Calculated properties

formula & space group & case & theory & remark & surface energy per unit area [J/m^2] \\
\hline
ThNi2H2 & P6/mmm & (11-20) surface, no spin & r2SCAN+rVV10 & - & 1.71 \\
Pb2CdO2I2 & C2/m & (001)-oriented surface & r2SCAN+rVV10 & - & 0.18 \\
Zn4P6ON12 & I-43m & (111)-oriented surface & DFT-r2SCAN & may be polar & 2.25 \\
Er3Pt2 & I4/mcm & (112)-oriented surface & DFT-r2SCAN & - & 1.21 \\
La2Bi & I4/mmm & (001)-oriented surface & DFT-PBE & - & 0.54 \\
ThNH & Pnma & (301)-oriented surface & r2SCAN+rVV10 & - & 1.29 \\
SrCu2 & P6/mmm & (11-20) surface & DFT-PBE & - & 0.78 \\
Ag11Sb & P-3m1 & (10-10)-oriented surface & DFT-r2SCAN & - & 0.85 \\
LiOs & P-6m2 & (0001)-oriented surface, another cut & DFT-PBE & - & 1.75 \\
Rh3P2 & P-4m2 & (110)-oriented surface & DFT-r2SCAN & - & 1.55 \\
CaBi2 & Cmcm & (111)-oriented surface & DFT-PBE & - & 0.47 \\
tungsten tetraboride (WB4) & P63/mmc & (10-10)-oriented surface & DFT-r2SCAN & - & 2.97 \\